QSGW predicts that trigonal SiC in P3m1 (-1.5% biaxial strain in the (11-20) plane) has a theoretical band gap of 2.81 eV. As measured, unstrained SiC (6H, P63mc) has a band gap of 3.0 eV (300 K).
PBEsol+DMFT gives tetragonal Au3Nb2Ta in P4/mmm a theoretical band gap of 0.00 eV.